Calculations on gaseous P(NEtMe)2(OH) (name: bis(ethylmethylamino)(hydroxy)phosphine) with ωB97M-V//ωB97X-D3(BJ) (remark: not checked against measurements) yield an ionization energy without geometry relaxation of 7.86 eV and an adiabatic ionisation potential (AIP) of 7.18 eV.

Calculations on an O atom (bonded to 1 In, 1 Ga and 1 Zn; 3.93 Å from the defect) at interstitial H (charge +1; as a hydroxyl; nearest metals Ga at 2.4 Å, Ga at 2.6 Å, In at 2.8 Å, In at 3.1 Å and Zn at 3.3 Å) in amorphous InGaZnO4 of low density (5.24 g/cm³) with r²SCAN (remark: not checked against measurements; a learned potential made the glass; includes a lasting rearrangement of the glass; without the cell's charged background, about 0.2 eV higher per unit of positive charge; with the core hole its sign may differ) yield an initial-state O 1s core-level binding energy shift relative to the O average in the defect-free film of 0.27 eV and an initial-state chemical shift of the O 1s XPS binding energy from the same atom's defect-free value of 0.04 eV.

With PBEsol on rescaled r2SCAN geometries, we obtain for a free-standing 1.96 nm thick (111) film of Al2Sc [Fd-3m] (17 atomic layers, both faces Al-terminated and cut 1.64 Å above the next Sc layer, 300 K, current along [1-21]) (remark: not checked against measurements) a ballistic conductance per unit width of 10.6 G₀/nm, a ballistic conductance per unit cross-sectional area of 0.418 ×10¹⁵ S/m², a ballistic conductance per area normalized to the bulk value of 0.765 and a conductivity relative to bulk at the same constant relaxation time of 0.657.

Calculations on an O atom (bonded to 4 Zn; 2.87 Å from the defect) at interstitial H (charge -1; as a hydroxyl; nearest metals Ga at 2.4 Å, In at 2.5 Å, Ga at 2.5 Å, Zn at 2.6 Å and Zn at 2.6 Å) in amorphous In-Ga-Zn oxide (In:Ga:Zn = 5:1:6) with r²SCAN (remark: not checked against measurements; a learned potential made the glass; it may ionize in a larger cell; metals trap two of the electrons, and in HSE06 such forms are almost never as stable as charge +1; includes a lasting rearrangement of the glass; without the cell's charged background, about 0.2 eV higher per unit of positive charge; with the core hole its sign may differ) yield an initial-state O 1s core-level binding energy shift relative to the O average in the defect-free film of -0.37 eV and an initial-state chemical shift of the O 1s XPS binding energy from the same atom's defect-free value of 0.01 eV.

Calculations on the reaction Ti(CH3)Cl3(g) + Si2Cl6(g) + 5 H2(g) → TiSi2(s) + CH4(g) + 9 HCl(g) with CCSD(T) with measured sublimation enthalpies and rev-vdW-DF2's formation energy of the solid yield an enthalpy change of the reaction at 298 K of 4.93 eV.

With optB88-vdW//rev-vdW-DF2, we obtain for the surface reaction Al(N(CH3)2)Cl(ads) → Al(N(CH3)2)(ads) + Cl(ads) on Ni2Al3(10-11) with Al termination (remark: the same calculation in rev-vdW-DF2 missed its lab check) a transition-state energy relative to the adsorbed reactant of 0.46 eV.

Calculations on the reaction N2H4 → NHNH2* + H* (dissociative adsorption) on pristine α-quartz SiO2(0001) reconstructed to close the surface with siloxane bridges (in-plane supercell area of 1.44 nm²) with HSE06-D3(BJ)//r2SCAN+rVV10 (remark: r2SCAN+rVV10 missed its lab check on barriers; another bond may react more easily; may be largely strain; the saddle covers only part of the step; the saddle may be that of another motion) yield an activation energy from the adsorbed state of 2.56 eV and a saddle-point energy relative to the reactant asymptote of 2.23 eV.

Calculations on gaseous RhCp(NCMe) (name: (acetonitrile)(cyclopentadienyl)rhodium) with r2SCAN-D4//ωB97X-D3(BJ) yield a singlet–triplet electronic energy gap (ET − ES) of 0.46 eV.

Calculations on one Ag adatom on strained Ru(0001) (εxx = εyy = +1.5%) with transition-state theory on PBEsol with r2SCAN+rVV10's prefactor (remark: not checked against measurements; only a scale, as the barrier is under 3 kT) yield a Γ_hop per path in the easiest direction at 100 °C of 9.4e+10 s⁻¹, a Γ_hop per path in the easiest direction at 250 °C of 1.9e+11 s⁻¹ and a Γ_hop per path in the easiest direction at 400 °C of 2.9e+11 s⁻¹.

Calculations on the reaction In(CH3)2* → InCH3* + CH3* (decomposition of an adsorbed fragment; the group's CH3 moves to a surface Si atom that is three or more bonds from its site, and its In atom bonds to a surface Si atom that is two bonds from its site) at the two atoms of one dimer (Si-In(CH3)2 and Si-CH3) on otherwise clean Si0.5Ge0.5(001)(2×1) of an unrelaxed epilayer lattice-locked to silicon, −2.0% biaxial strain (A = 2.36 nm² per surface cell) with transition-state theory on r2SCAN+rVV10 (remark: this method missed its lab check on barriers; a state with two lone dangling bonds may have a lower, spin-polarized form; one random arrangement of the alloy) yield a log10 of the rate constant in s⁻¹ from the start of the path at 400 °C of 11.7, a log10 of the rate constant in s⁻¹ from the start of the path at 600 °C of 11.9, a log10 of the rate constant in s⁻¹ from the start of the path at 800 °C of 12.0 and a log10 of the rate constant in s⁻¹ from the start of the path at 1000 °C of 12.1.

Calculations on a C atom (in a molecule with no bond to the surface; bonded to 3 H and Si; one of 3 alike) of intact adsorbed SiMe3(OEt) on hydroxylated (0001) surface of α-Al2O3 with a bridging OH density of 15.3 nm⁻² (surface concentration Γ = 0.73 nm⁻²) with PBEsol ΔSCF on r2SCAN+rVV10 geometries (remark: not checked against measurements) yield a core-level C 1s binding-energy shift (relative to C bonded to 3 H and Si in gaseous SiMe3(OEt)) of -0.82 eV.

With PBEsol on HSE06 geometries, we obtain for In on Hf's site (charge +1; 0.6 Å into the amorphous HfO2 from the interface; nearest its centre are In at 0.0 Å, O at 2.0 Å and O at 2.0 Å) in a stack of amorphous HfO2 film on amorphous InGaZn4O7 (remark: atoms' shifts narrowly missed their lab check; one small model of the interface; includes a wider rearrangement of the stack) an initial-state Zn 2p binding energy shift due to the defect, for a single atom 3.6 Å from the defect centre of -0.02 eV, an initial-state O 1s binding energy shift due to the defect, for a single atom 3.6 Å from the defect centre of 0.40 eV, an initial-state Hf 4f binding energy shift due to the defect, for a single atom 3.6 Å from the defect centre of -0.01 eV and an initial-state O 1s binding energy shift due to the defect, for a single atom 3.7 Å from the defect centre of 0.06 eV.

Calculations on the H-P pair (H_i–P_N) in hexagonal GaN (total magnetic moment 1 μB for q = 0 and 0 μB for q = -1, metastable configuration at q = 0) with DD-r2SCAN + one-dimensional multiphonon theory with HSE06 coupling (remark: one charge is never the lowest (negative U); such values missed their lab check badly, and real capture can be far faster) yield an electron capture cross section by direct multiphonon emission at room temperature for the defect in charge state 0 of 2.2e-15 cm².

With rev-vdW-DF2//r2SCAN+rVV10, we obtain for the reaction SnCl2(g) + H* → SnHCl2* (insertion in a surface bond) at a surface Ge atom on Ge(001)-2x1:H (A = 2.56 nm² per surface cell) (remark: not checked against measurements; a lower path may exist) an activation energy from the adsorbed state of 1.38 eV, a ΔETS with reactants at infinite separation as reference of 0.72 eV, a backward reaction barrier of 1.15 eV and an overall activation energy, largest rise from any state to a later one of 1.38 eV.

Calculations on an extra Ag atom in amorphous Al3O3N (mean over cells' lowest sites) with r²SCAN (remark: not checked against measurements; a learned potential made the glass) yield a (1+/1-) thermodynamic transition level above the valence band edge of 2.82 eV.

With finite-field PBEsol, we obtain for those unreacted Si-H bonds that were held in place (3 per cell) around the step O-H* + O-HfCl3* → (O)2HfCl2* + HCl (earlier: HfCl4 binds at O-H and loses Cl as HCl) on Si(100)-(2×1), with one OH and one H on each dimer, and every OH on the same side of the row (1.2 nm² cell) (remark: not checked against measurements; each bond is taken as a local mode) a summed IR stretch intensity (before the step, E ⊥ surface) of 17 km/mol.

Calculations on the reaction Al(acac)I2* → AlI2* + acac* on Al/Cu-terminated η2-CuAl(001) (axes b < c < a) (acac: acetylacetonate) with RPBE//rev-vdW-DF2 yield a transition-state energy relative to the adsorbed reactant of 0.31 eV and an energy of the activated complex relative to the reactant in the gas phase of -0.09 eV.

With r2SCAN+rVV10//rev-vdW-DF2, we obtain for SiH2I2* → SiH2I* + I* on the Ni-terminated (100) surface of δ-Ni2Si (b < a < c setting) with 2.9 CH2CHCH2/nm² preadsorbed (in-plane cell area 1.05 nm²) (remark: the same calculation in rev-vdW-DF2 missed its lab check on clean surfaces' barriers; the barrier may be too high, as the path starts above the reactants' lowest state; the saddle has no imaginary mode on a rigid slab; the layer rearranges into a higher form than its reference, and a lower one may exist; the barrier may be too low, as DFT didn't follow the whole path) an energy of the activated complex relative to the reactant in the gas phase of -0.79 eV and a change in transition-state energy from the clean surface, with both energies relative to the gas of 1.72 eV.

With GGA-PBEsol, we obtain for Zr diffusion along the coincidence interface of Cu(111) with C-terminated 3C-SiC(-1-1-1) (matched at 13:9 surface cells, rotated by 13.9°, SiC strained by -1.4% and -1.4%) (remark: the same calculation in r2SCAN missed its lab check; an idealized interface) a ΔE_seg (reference: most stable solute site in bulk Cu, negative = segregation favored) of -2.04 eV.

Calculations on a bilayer of GaSe-type GaInS2 (S-Ga-In-S from the bottom) on SnS2 in AbC AccA stacking (sites lettered from the bottom, anions in capitals, strained to a common lattice) with optB86b-vdW (remark: not checked against measurements) yield a vertical separation between the closest atomic planes of neighboring layers of 3.029 Å, an electrostatic potential difference (vacuum above minus vacuum below) of -300.3 mV, an interlayer C-mode frequency (rigid-layer approximation) of 17.1 cm-1 and an interlayer breathing mode frequency in the rigid-layer approximation of 30.8 cm-1.

Calculations on the H-Zr pair (H_i–Zr_Hf) in o-HfO2 [Pca2_1] (charge -1, C1 symmetry, atom: the defect's H, with 2 Hf, 1 Zr and 5 O as neighbours) with r²SCAN yield a largest eigenvalue of the on-site force-constant matrix (all other atoms held fixed) of 8.98 eV/Å², an intermediate principal value of the onsite force-constant tensor Φii (all other atoms clamped) of 6.51 eV/Å², an on-site force constant along the softest direction (all other atoms fixed) of 4.19 eV/Å² and a ΔZPE (H − D, harmonic approximation) of 71 meV.

With HSE, we obtain for a Sc atom occupying a Mg lattice site (Sc_Mg) in ordered Mg0.125Zn0.875Se [F-43m] (atomically ordered alloy) (remark: a further charge may be stable; this method missed its lab check) a highest thermodynamically stable charge state of 1 e and a lowest stable charge state q of 0.00 e.

With r2SCAN-D4//ωB97X-D3(BJ), we obtain for BBr2OCH3 + CH3OH → BBr(OCH3)2 + HBr (gas-phase protonolysis) (remark: the same calculation in ωB97M-V missed its lab check on activation energies) a H(TS) − H(separated reactants) at 298 K on the singlet (S = 0) surface of -8.0 kJ mol⁻¹.

With LC-ωPBE-D3(BJ)/SMD//B3LYP-D4 with no outer waters and a literature proton hydration energy, we obtain for the acid dissociation [Pb(C4H5O6)(H2O)4]⁺ ⇌ [Pb(C4H4O6)(H2O)] + 3 H2O + H⁺ in water (ligand, in any protonation state: L-tartrate) (remark: the same calculation in ωB97M-V/SMD missed its lab check; the method's mean absolute error on like measurements is 4.1 log units) a −log Ka at 25 °C of -2.5.

With RPBE on r2SCAN geometries, we obtain for vacancy-assisted Re migration in ScAl [Pm-3m] (substitutional on the Al site, paired with V_Al) (remark: the same calculation in r2SCAN missed its lab check) a Q at fixed vacancy concentration of 2.74 eV.

Calculations on an ordered monolayer of the phosphonic acid C6H2F5O3P (R-PO(OH)2 → RPO3H* + ½ H2, R = pentafluorophenyl) on bare TiN(100) (2.8 molecules per nm², 1 per cell) with optB88-vdW on rev-vdW-DF2 geometries (remark: not checked against measurements; noisy by about 0.05 eV) yield a work function of the bare surface of 3.20 eV.

Calculations on a pair of substitutional aluminum (replacing molybdenum) and interstitial boron atoms in Mo [Im-3m] (108-site supercell, pair separation 2.21 Å, 4 common host neighbors, B coordinated by 5 Mo) with RPBE on rescaled r2SCAN geometries (remark: not checked against measurements; too high if a lone guest has a lower form; the interaction reaches far, so further shells and periodic images may matter) yield a binding energy of the complex (positive if association is favoured) of -0.317 eV.

Calculations on Mg on Hf's site next to a vacancy of O in HfZrO4 [Pc] (polar orthorhombic phase, Hf and Zr in alternate (001) planes, charge +1, spin 1/2, on the O site with 2 Hf and 1 Zr at a mean 2.11 Å, about C1 symmetry) with PBEsol on HSE06 geometries (remark: this charge is never the stable one) yield a total net spin on hafnium atoms of -0.01 electrons, a total net spin on magnesium atoms of 0.00 electrons, a total net spin on oxygen atoms of 1.03 electrons and a total net spin on zirconium atoms of -0.02 electrons.

Calculations on the product complex of the gas-phase ligand exchange PtH2(MeCp)(CH3) + AlH3 → PtH3(MeCp) + AlH2(CH3) (spin-zero state) with PBE0-D3(BJ)//ωB97X-D3(BJ) (remark: not checked against measurements) yield a ΔH(298 K) relative to separated reactants of -129.2 kJ mol⁻¹.

Calculations on a Ge atom (bonded to 3 Si at 2.40 to 2.66 Å and 1 Ge at 2.45 Å; 2.1 Å from the defect's centre; 6.6 Å into the Si0.5Ge0.5 from the interface) at a Ge vacancy (charge -2; 7.8 Å into the Si0.5Ge0.5 from the interface) in a stack of pseudomorphic Si0.5Ge0.5 on Si(001) with HSE06 ΔSCF (remark: atoms' shifts narrowly missed their lab check; one small model of the interface) yield an EB(Ge 2p) − ⟨EB⟩(Ge 2p inside defect-free Si0.5Ge0.5) of -0.88 eV.

With r²SCAN, we obtain for a Ga atom (bonded to 4 O; 3.53 Å from the defect) at an O vacancy (charge 0; the missing O was bonded to 1 Ga and 3 Zn; nearest metals Ga at 1.6 Å, Zn at 1.6 Å, Zn at 2.1 Å, Zn at 2.4 Å and Ga at 3.4 Å) in amorphous InGaZnO_x (In/Ga/Zn molar ratio 1/3/6) (remark: not checked against measurements; a learned potential made the glass; with the core hole its sign may differ) an initial-state Ga 1s core-level binding energy shift relative to the Ga average in the defect-free film of -0.04 eV and an initial-state chemical shift of the Ga 1s XPS binding energy from the same atom's defect-free value of -0.05 eV.

With r2SCAN+rVV10, we obtain for a Sn atom (in C6H18N3Sn; bonded to 3 N, and to 3 Cu of the surface) of reacted Sn(NMe2)4 (split into C6H18N3Sn (on Cu) and C2H6N (on Cu)) on uncovered (111) face of copper (surface concentration Γ = 0.67 nm⁻²) (remark: other products may be lower) a shortest Sn-N bond distance of 2.05 Å, a Sn-N bond length (max) of 2.22 Å, a shortest adsorbate–surface Sn–Cu distance of 2.61 Å, a Sn-Cu bond length to surface (max) of 2.92 Å and a vertical distance above the highest heavy atom of the adsorbate-free surface of 2.3 Å.